{"compound": "perovskite SrHfO3 with 6 Sn for Hf in 8 formula units", "system": "one quasi-random cell, stress-free", "method": "GGA-PBEsol", "remark": "not checked against measurements", "total energy minus the combined energy of 0.25 SrHfO3 and 0.75 SrSnO3, each in the perovskite structure [meV per formula unit]": -25.9}